Computed values

Crystal	Space group	Theory	Mass density [g cm⁻³]	Average distance from each atom to its closest neighbor [Å]	a-axis length [Å]	Mean Pt-site bond distance (CN = 4) [Å]
NiPt2 intermetallic	No. 225	DFT (PBE)	15.57	2.496	5.763	2.496